Computed values

* zincite (zinc(II) oxide), nearest-neighbor Cu_Zn–Si_Zn pair, charge +2, spin 1/2, about C1 symmetry, nucleus: Zn with 4 O at 1.96 to 2.00 Å, 3.18 Å from the atom with the most spin: r2SCAN on HSE06 geometries (remark: the isotropic part lacks core polarization) ⁶⁷Zn Fermi contact parameter a 0.28 MHz, Zn-67 anisotropic HFCC A_dip (A∥ = A_iso + 2A_dip) 1.18 MHz